[r2SCAN ΔSCF on r2SCAN+rVV10 geometries] am-HfO2 with a surface F concentration of 6.7 at./nm², surface Hf atom (bonded to 3 O and 4 F, and to Cl of the adsorbate; 2.7 Å below the adsorbate-free surface's top heavy atom) beside intact adsorbed HCl, adsorption density 0.84 nm⁻² (remark: its lab check passed, but had no case like this; one small patch, and a learned potential made the glass; the surface is metastable, as it has a lower form; at best metastable, as a reacted form is lower; less sure for a transition metal in a compound): hafnium 4f7/2 core-electron binding energy shift (ΔCEBE) from the same level in the substrate = 0.93 eV, Hf 4f7/2 XPS shift due to initial-state effects, measured from the substrate's own peak = 0.76 eV, ΔBE_final(Hf 4f7/2) vs. substrate peak = 0.17 eV